Crystal; Case; Theory; Remark; Binding energy (positive if bound) relative to 2 separate atoms of interstitial F 0.3 Å into the monolayer MoS2 (Fermi level at the VBM of monolayer MoS2) [eV]
S vacancy with 2 F atoms added near the interface between amorphous HfO2 and monolayer MoS2; d = 1.5 Å from interface 1 into ML MoS2; HSE06+D3(BJ); "one site in one model; the defect moves or rebonds away from this site; includes a wider rearrangement of the stack; not checked against measurements"; 3.30